[HSE06 on r2SCAN geometries] amorphous InZnO_x (In/Zn = 1/2), In atom (bonded to 5 O at 2.11 to 2.25 Å), defect-free, melt-quenched sample 1 (remark: such values missed their lab check, which had only other elements; a learned potential made the glass): nuclear quadrupole interaction constant C_Q(¹¹⁵In) = 269 MHz
[LAK on r2SCAN geometries] non-crystalline In2O3, In atom (bonded to 5 O; 2.66 Å from the defect) at an O vacancy (charge 0; the missing O was bonded to 4 In; nearest metals In at 2.0 Å, In at 2.0 Å, In at 2.4 Å, In at 2.7 Å and In at 4.0 Å) (remark: such values missed their lab check, which had only other elements; a learned potential made the glass; it may ionize in a larger cell; the sign means little, as η is near 1): nuclear quadrupole interaction constant C_Q(¹¹⁵In) = -191 MHz
[HSE06 on r2SCAN geometries] amorphous InGaO_x (In/Ga = 1/1), In atom (bonded to 7 O; to 6 O without the defect; 2.42 Å from the defect) at interstitial H (charge -1; as a hydroxyl; nearest metals In at 2.4 Å, Ga at 2.5 Å, In at 2.5 Å, In at 2.7 Å and Ga at 3.0 Å) (remark: such values missed their lab check, which had only other elements; a learned potential made the glass; metals trap two of the electrons, and in HSE06 such forms are almost never as stable as charge +1; includes a lasting rearrangement of the glass): nuclear quadrupole interaction constant C_Q(¹¹⁵In) = 206 MHz
[r2SCAN with semicore states] amorphous InZnO_x (In/Zn = 2/1), In atom (bonded to 5 O at 2.05 to 2.28 Å), defect-free, melt-quenched sample 1 (remark: such values missed their lab check, which had only other elements; a learned potential made the glass): nuclear quadrupole interaction constant C_Q(¹¹⁵In) = -239 MHz
[r²SCAN] amorphous mixed oxide of indium, gallium and zinc in the atomic proportions 1:1:2, In atom (bonded to 5 O; to 6 O without the defect; 3.31 Å from the defect) at interstitial H (charge +1; as a hydroxyl; nearest metals Ga at 2.4 Å, Zn at 2.5 Å, Ga at 3.2 Å, In at 3.3 Å and In at 3.6 Å) (remark: such values missed their lab check, which had only other elements; a learned potential made the glass): nuclear quadrupole interaction constant C_Q(¹¹⁵In) = 298 MHz, quadrupolar asymmetry = 0.19
[HSE06 on r2SCAN geometries] non-crystalline InGaZnO4, In atom (bonded to 4 O; to 5 O without the defect; 3.62 Å from the defect) at an O vacancy holding one H (charge -1; as H on metal; the missing O was bonded to 2 In and 1 Zn; nearest metals In at 1.9 Å, Zn at 2.2 Å, In at 2.2 Å, Ga at 3.3 Å and Ga at 3.6 Å) (remark: such values missed their lab check, which had only other elements; a learned potential made the glass; it may ionize in a larger cell; metals trap two of the electrons, and in HSE06 such forms are almost never as stable as charge +1; includes a lasting rearrangement of the glass; the sign means little, as η is near 1): nuclear quadrupole interaction constant C_Q(¹¹⁵In) = -199 MHz
[LAK on r2SCAN geometries] amorphous In-Ga-Zn oxide (In:Ga:Zn = 3:1:1), In atom (bonded to 5 O; 3.55 Å from the defect) at an O vacancy holding one H (charge +1; as H on metal; the missing O was bonded to 2 In and 1 Zn; nearest metals In at 1.9 Å, In at 2.2 Å, Zn at 3.0 Å, Ga at 3.2 Å and In at 3.7 Å) (remark: such values missed their lab check, which had only other elements; a learned potential made the glass; includes a lasting rearrangement of the glass): nuclear quadrupole interaction constant C_Q(¹¹⁵In) = 307 MHz
[r²SCAN] amorphous mixed oxide of indium, gallium and zinc in the atomic proportions 1:1:4, In atom (bonded to 6 O; 3.86 Å from the defect) at interstitial H (charge -1; as H on metal; nearest metals In at 1.8 Å, Ga at 2.4 Å, Zn at 2.6 Å, Zn at 2.7 Å and Ga at 3.3 Å) (remark: such values missed their lab check, which had only other elements; a learned potential made the glass; usually not the lowest form at this charge): nuclear quadrupole interaction constant C_Q(¹¹⁵In) = 89 MHz, quadrupolar asymmetry = 0.51
[r2SCAN with semicore states] amorphous mixed oxide of indium, gallium and zinc in the atomic proportions 3:2:1, In atom (bonded to 4 O at 1.99 to 2.17 Å), defect-free, melt-quenched sample 2 (remark: such values missed their lab check, which had only other elements; a learned potential made the glass): nuclear quadrupole interaction constant C_Q(¹¹⁵In) = -371 MHz
[r²SCAN] amorphous mixed oxide of indium, gallium and zinc in the atomic proportions 2:2:1, In atom (bonded to 5 O; 2.63 Å from the defect) at interstitial H (charge -1; as a hydroxyl; nearest metals In at 2.6 Å, In at 2.6 Å, In at 2.8 Å, Zn at 3.1 Å and In at 3.2 Å) (remark: such values missed their lab check, which had only other elements; a learned potential made the glass; metals trap two of the electrons, and in HSE06 such forms are almost never as stable as charge +1; includes a lasting rearrangement of the glass): nuclear quadrupole interaction constant C_Q(¹¹⁵In) = -148 MHz, quadrupolar asymmetry = 0.13
[LAK on r2SCAN geometries] amorphous mixed oxide of indium, gallium and zinc in the atomic proportions 5:1:6, In atom (bonded to 5 O at 2.14 to 2.32 Å), defect-free, melt-quenched sample 4 (remark: such values missed their lab check, which had only other elements; a learned potential made the glass): nuclear quadrupole interaction constant C_Q(¹¹⁵In) = 176 MHz
[HSE06 on r2SCAN geometries] amorphous In-Ga-Zn oxide (In:Ga:Zn = 10:1:1), In atom (bonded to 6 O; 2.57 Å from the defect) at interstitial H (charge +1; as a hydroxyl; nearest metals In at 2.5 Å, In at 2.6 Å, In at 2.8 Å, In at 2.9 Å and In at 2.9 Å) (remark: such values missed their lab check, which had only other elements; a learned potential made the glass; the structure isn't a minimum in HSE06; includes a lasting rearrangement of the glass): nuclear quadrupole interaction constant C_Q(¹¹⁵In) = 166 MHz
[LAK on r2SCAN geometries] amorphous In-Ga-Zn oxide (In:Ga:Zn = 2:1:1), In atom (bonded to 5 O and 1 H; to 5 O without the defect; 2.08 Å from the defect) at interstitial H (charge -1; as H on metal; nearest metals Ga at 1.8 Å, In at 2.1 Å, Zn at 2.6 Å, Zn at 2.7 Å and In at 3.0 Å) (remark: such values missed their lab check, which had only other elements; a learned potential made the glass; usually not the lowest form at this charge): nuclear quadrupole interaction constant C_Q(¹¹⁵In) = -172 MHz
[r²SCAN] amorphous mixed oxide of indium, gallium and zinc in the atomic proportions 5:1:3, In atom (bonded to 6 O; 2.58 Å from the defect) at interstitial H (charge -1; as a hydroxyl; nearest metals In at 2.4 Å, In at 2.6 Å, In at 2.6 Å, Ga at 2.7 Å and In at 3.0 Å) (remark: such values missed their lab check, which had only other elements; a learned potential made the glass; the structure isn't a minimum in HSE06; it may ionize in a larger cell; metals trap two of the electrons, and in HSE06 such forms are almost never as stable as charge +1): nuclear quadrupole interaction constant C_Q(¹¹⁵In) = -208 MHz, quadrupolar asymmetry = 0.76
[LAK on r2SCAN geometries] amorphous mixed oxide of indium, gallium and zinc in the atomic proportions 4:1:1, In atom (with a share of the trapped electrons; neighbours O at 2.10, 2.17, 2.24 and 2.29 Å; nearest metal In at 2.92 Å; 1.67 Å from the defect) at an O vacancy holding one H (charge -1; as H on metal; the missing O was bonded to 3 In and 1 Ga; nearest metals In at 1.6 Å, In at 1.7 Å, In at 2.5 Å, In at 3.3 Å and In at 3.4 Å) (remark: such values missed their lab check, which had only other elements; a learned potential made the glass; it may ionize in a larger cell; metals trap two of the electrons, and in HSE06 such forms are almost never as stable as charge +1; the sign means little, as η is near 1): nuclear quadrupole interaction constant C_Q(¹¹⁵In) = -255 MHz, quadrupolar asymmetry = 0.99
[HSE06 on r2SCAN geometries] amorphous In-Ga oxide (In:Ga = 2:1), In atom (bonded to 5 O; to 6 O without the defect; 2.81 Å from the defect) at interstitial H (charge +1; as a hydroxyl; nearest metals Ga at 2.4 Å, In at 2.4 Å, Ga at 2.6 Å, Ga at 2.6 Å and In at 2.8 Å) (remark: such values missed their lab check, which had only other elements; a learned potential made the glass; includes a lasting rearrangement of the glass): nuclear quadrupole interaction constant C_Q(¹¹⁵In) = -269 MHz
[HSE06 on r2SCAN geometries] amorphous In-Zn oxide (In:Zn = 5:1), In atom (bonded to 6 O; 2.58 Å from the defect) at interstitial H (charge -1; as a hydroxyl; nearest metals In at 2.6 Å, In at 2.7 Å, In at 2.8 Å, In at 2.9 Å and In at 2.9 Å) (remark: such values missed their lab check, which had only other elements; a learned potential made the glass; it may ionize in a larger cell; metals trap two of the electrons, and in HSE06 such forms are almost never as stable as charge +1; includes a lasting rearrangement of the glass): nuclear quadrupole interaction constant C_Q(¹¹⁵In) = -168 MHz
[HSE06 on r2SCAN geometries] amorphous mixed oxide of indium, gallium and zinc in the atomic proportions 3:1:2, In atom (with a share of the trapped electrons; neighbours O at 2.18, 2.18, 2.25, 2.38 and 2.52 Å; nearest metal Zn at 3.23 Å; 5.09 Å from the defect) at interstitial H (charge -1; as a hydroxyl; nearest metals Ga at 2.5 Å, In at 2.8 Å, Zn at 2.8 Å, Zn at 3.2 Å and Ga at 3.3 Å) (remark: such values missed their lab check, which had only other elements; a learned potential made the glass; it may ionize in a larger cell; metals trap two of the electrons, and in HSE06 such forms are almost never as stable as charge +1; the sign means little, as η is near 1): nuclear quadrupole interaction constant C_Q(¹¹⁵In) = -176 MHz, quadrupolar asymmetry = 0.88
[HSE06 on r2SCAN geometries] amorphous mixed oxide of indium, gallium and zinc in the atomic proportions 4:2:3, In atom (bonded to 5 O; 3.23 Å from the defect) at an O vacancy holding one H (charge +1; as H on metal; the missing O was bonded to 1 In, 1 Ga and 1 Zn; nearest metals Ga at 1.8 Å, In at 2.1 Å, Zn at 2.4 Å, In at 3.2 Å and Zn at 3.3 Å) (remark: such values missed their lab check, which had only other elements; a learned potential made the glass; the sign means little, as η is near 1): nuclear quadrupole interaction constant C_Q(¹¹⁵In) = -144 MHz
[LAK on r2SCAN geometries] amorphous In-Ga-Zn oxide (In:Ga:Zn = 1:4:1), In atom (bonded to 5 O at 2.08 to 2.22 Å), defect-free, quenched sample 2 (remark: such values missed their lab check, which had only other elements; a learned potential made the glass): nuclear quadrupole interaction constant C_Q(¹¹⁵In) = -199 MHz
[r²SCAN] amorphous In-Ga-Zn oxide (In:Ga:Zn = 1:2:1), In atom (bonded to 5 O; 3.56 Å from the defect) at interstitial H (charge -1; as H on metal; nearest metals Zn at 1.6 Å, Ga at 1.8 Å, In at 3.1 Å, Ga at 3.2 Å and Ga at 3.2 Å) (remark: such values missed their lab check, which had only other elements; a learned potential made the glass; usually not the lowest form at this charge; the sign means little, as η is near 1): nuclear quadrupole interaction constant C_Q(¹¹⁵In) = 241 MHz, quadrupolar asymmetry = 0.92
[r²SCAN] amorphous In-Ga-Zn oxide (In:Ga:Zn = 2:1:2), In atom (bonded to 5 O at 2.08 to 2.22 Å), defect-free, quenched sample 1 (remark: such values missed their lab check, which had only other elements; a learned potential made the glass): nuclear quadrupole interaction constant C_Q(¹¹⁵In) = 352 MHz, quadrupolar asymmetry = 0.59
[r²SCAN] amorphous InGaO_x (In/Ga = 1/2), In atom (bonded to 5 O; 2.51 Å from the defect) at interstitial H (charge +1; as a hydroxyl; nearest metals Ga at 2.3 Å, In at 2.5 Å, In at 2.5 Å, Ga at 2.7 Å and Ga at 2.9 Å) (remark: such values missed their lab check, which had only other elements; a learned potential made the glass): nuclear quadrupole interaction constant C_Q(¹¹⁵In) = -280 MHz, quadrupolar asymmetry = 0.15